Calculated properties

Formula, Symmetry, Method, Remark, E_form [eV/atom]
Rb2TlPO4, I-42m, DFT-HSE06, -, -1.91
TiHfSSe3, P3m1, MACE-MPA-0 (machine-learned potential), doubtful: it includes the strain energy of another functional's geometry, -1.28
LaAgSn, P6_3mc, DFT-HSE06, -, -0.76
TaNbPt2S6Se2, Cm, PET-OMAD-S (machine-learned potential), doubtful: it includes the strain energy of another functional's geometry, -0.66
Hf4ZrTiN4, P2/m, r2SCAN+D3(BJ)-ATM, -, -1.62
Cu2HgSiSe3S, Cm, PET-MAD-S 1.6 (machine-learned potential), -, -0.39
TiCrNiAl, F-43m, DFT-PBEsol, -, -0.21
Ga7P4As3, R3m, PET-OMAD-S (machine-learned potential), -, -0.36
Ga3AlSb2As2, Pmm2, DFT (LDA), doubtful: it includes the strain energy of another functional's geometry, -0.20
RbAu3Te2, P-3m1, DFT-HSE06, -, -0.45
Pb2Be4S3Se3, P3m1, DFT-r2SCAN, -, -0.73
Mg2La3Zn, Cmmm, DFT-r2SCAN, -, -0.19
Y2AgP2O, C2/m, MACE-MPA-0 (machine-learned potential), -, -1.69
Ti3Rh2Pd, P4/mmm, DFT-r2SCAN, -, -0.72
Ge5SnS4Se2, P-3m1, DFT-HSE06, -, -0.16
Hf2TiAu9, P-3m1, DFT-PBEsol, -, -0.19